Task: estimate the HSE06 result for Ta₄Nb₃ (space group P6/mmm, hexagonal).
Answer: density of states within about 0.4 eV of the Fermi level 0.704 states/eV per atom

Q: What does rMS-RPBEl give for trinickel silicide (space group I4/mmm, tetragonal)?
A: The density of states within about 0.4 eV of the Fermi level is 0.944 states/eV per atom.

Q: What does r2SCAN+rVV10 give for Co₂NiPtCu₆ (space group Pm, monoclinic)?
A: The density of states within about 0.4 eV of the Fermi level is 0.535 states/eV per atom, the spin polarisation near the Fermi level is -25.17 % and the largest spin moment on one atom is 1.991 μB.

Q: What does PBEsol give for full-Heusler CrCo₂Ga?
A: The density of states within about 0.4 eV of the Fermi level is 0.973 states/eV per atom, the spin polarisation near the Fermi level is 82.57 % and the largest spin moment on one atom is 1.499 μB.

Task: estimate the BEEF-vdW result for a neutral Mo monovacancy in WMoCrC₃ (space group P3m1, trigonal) (supercell size: 24 atoms) (remark: doubtful: the average over energy may be far from the value at the Fermi level itself, and can even change the other way).
Answer: density of states within about 0.4 eV of the Fermi level 0.332 states/eV per atom

Task: estimate the PBEsol result for a neutral Se monovacancy (next to 4 Ni) in PdNi₅Se₈ (space group I-4m2, tetragonal) (supercell size: 28 atoms).
Answer: density of states within about 0.4 eV of the Fermi level 0.561 states/eV per atom

Task: estimate the HISS result for Nb₉Pd₂₅Ge₂ (space group Immm, orthorhombic) (pair arrangement: intermediate).
Answer: density of states within about 0.4 eV of the Fermi level 0.358 states/eV per atom

Task: estimate the TPSS result for ordered Sn₀.₄Ge₀.₆ (space group I4₁, tetragonal).
Answer: density of states within about 0.4 eV of the Fermi level 0.058 states/eV per atom

Q: What does N12 give for a neutral Ni vacancy (site 2 of 4) in TaFe2Ni9 (space group P4/mmm) (48-atom cell)?
A: The density of states within about 0.4 eV of the Fermi level is 0.859 states/eV per atom, the spin polarisation near the Fermi level is -49.79 %, the net spin moment of the cell is 35.7 μB and the largest spin moment on one atom is 2.915 μB.

Task: estimate the PBEsol result for a neutral Si antisite on the Mo site in MoSiC₂ (space group P-4m2, tetragonal) (supercell size: 32 atoms).
Answer: density of states within about 0.4 eV of the Fermi level 0.600 states/eV per atom

Q: What does HSE06 give for MgZrAu6 (space group C2/m)?
A: The density of states within about 0.4 eV of the Fermi level is 0.287 states/eV per atom.

Q: What does HSE12s give for neutral interstitial C in Pt₃Ag (space group P-6m2, hexagonal) (supercell size: 36 atoms)?
A: The density of states within about 0.4 eV of the Fermi level is 0.639 states/eV per atom.

Task: estimate the HSEsol result for CaPd3Al2 (space group P6/mmm) (remark: doubtful).
Answer: density of states within about 0.4 eV of the Fermi level 0.212 states/eV per atom

Q: What does HISS give for a neutral Ge antisite on the Sc site in ScNbGe (space group I4/mmm, tetragonal) (supercell size: 30 atoms)?
A: The density of states within about 0.4 eV of the Fermi level is 0.500 states/eV per atom.

Q: What does BEEF-vdW give for a neutral Cu antisite on the In site in Pd₄Cu₃In₂ (space group C2/m, monoclinic) (supercell size: 36 atoms)?
A: The density of states within about 0.4 eV of the Fermi level is 0.379 states/eV per atom.

Q: What does r2SCAN give for Mn₆N (space group C2/m, monoclinic)?
A: The density of states within about 0.4 eV of the Fermi level is 1.105 states/eV per atom.